Q: What does DFT-r2SCAN give for tetragonal Ga2Co2Sr (space group I4/mmm, no. 139)?
A: The density of states within about 0.2 eV of the Fermi energy is 0.348 states/eV per atom.